Formula; Space group; System; Theory; Remark; Result
trigonal Ga6NP4As; No. 156; -; HSE06 hybrid DFT; doubtful: the gap is so narrow that the bands may be inverted; electron effective mass m* 0.10 mₑ
monoclinic Al6SbAs5; No. 8; -; r2SCAN meta-GGA; -; ω_max(Γ) of the simulation cell 398.6 cm^-1
triclinic K2SeSO5; No. 1; -; DFT (PBEsol); -; K0 17 GPa
W2Mo; Cmcm; -; TASK; -; average DOS within approximately ±0.2 eV of the Fermi level 0.423 states/eV per atom
hexagonal Cs2CdHgSb2; No. 187; constrained to the Rb2CdHgSb2 lattice; mBEEF; -; average DOS within approximately ±0.2 eV of the Fermi level 0.039 states/eV per atom
InSbSnS; R3m; -; PET-OMat-S (machine-learned potential); -; minimum optical phonon frequency ω_min at the Γ point (imaginary modes negative) 44.38 cm^-1
tetragonal MgZn2O3; No. 139; -1.6% biaxial strain parallel to (001); DFT (PBEsol); -; "minimum optical phonon frequency ω_min at the Γ point (imaginary modes negative) 126.2 cm^-1; κl,avg (300 K) 13.35 W/(m·K); lattice contribution to the thermal conductivity normal to the c axis at 300 K 15.02 W/(m·K); Tr(κL)/3 at 300 K with zero isotopic mass variance 13.62 W/(m·K)"
Co3Si; P63/mmc; -1.2% uniaxial strain along [0001]; r2SCAN meta-GGA; -; mean atomic volume 10.1 A^3/atom